harmonic transition-state theory on rev-vdW-DF2 predicts that the surface reaction CCN_ads → CN_ads + C_ads at the Si-terminated (101̄2) surface of NbSi₂ (remark: this method missed its lab check on barriers; the surface itself rearranges) has a log10 of the forward rate constant in s⁻¹ (200 °C) of -1.6, a log10 of the forward rate constant in s⁻¹ (300 °C) of 1.0, a log10 of the forward rate constant in s⁻¹ (400 °C) of 2.9 and a log10 of the backward rate constant in s⁻¹ (300 °C, per site at unit coverages) of 5.8.